crystal & space group & case & method & result \\
\hline
ScZrN2 & R-3m & - & PBEsol with the coupling to phonons & linear specific heat coefficient 3.32 mJ/(mol K²) \\
LiCaAl & Pnma, No. 62 & - & r2SCAN & width of the hyperbolic energy window 0.00 eV; chroma √(a*² + b*²) 4; L* 84; CIE a* -4; CIELAB yellow-blue coordinate b* 0.00; lowest principal plasma energy 1.87 eV \\
AgAu$_{3}$O$_{6}$ & P1, No. 1 & - & r2SCAN & density 10.07 g/cm^3; energy relative to competing phases 43 meV atom⁻¹; cohesive energy 3.15 eV per atom \\
RbK₄Bi₂ & R-3m & - & HSE06 & calculated minimum direct energy gap 0.12 eV \\
BaTaO3 & Pm-3m & - & r2SCAN & ω$_{log}$ 33.9 meV; r2SCAN-calculated λ × mean-squared phonon energy 478 meV² \\
NaGeSbTe$_{3}$ & P3m1, No. 156 & - & r2SCAN+rVV10 & E$_{f}$ -0.4 eV per atom \\
Li$_{2}$SrGeO$_{4}$ & I$\bar{4}$2m, No. 121 & - & r2SCAN & shear modulus 51 GPa; modulus of elasticity in tension 129 GPa \\
HfZrN2S & P3m1 & - & evGW0 & calculated electronic band gap 1.7 eV \\
HgTe2O5 & P21 & - & r2SCAN+rVV10 & cell volume per atom 16 Å3/atom \\
HfZnGaAl & Pmmm & - & r2SCAN & magnetic moment per atom 0.0 μB/atom \\
Y$_{2}$Au$_{2}$Sn & P4$_{2}$/mnm, No. 136 & - & r2SCAN & cell volume per atom 23 Å3/atom \\
Tl4AuTe2I & I4/mcm & no spin & r2SCAN+rVV10 & density 9.00 g/cm^3; cohesive energy 2.70 eV per atom; total DOS at the Fermi energy 0.126 per eV per atom \\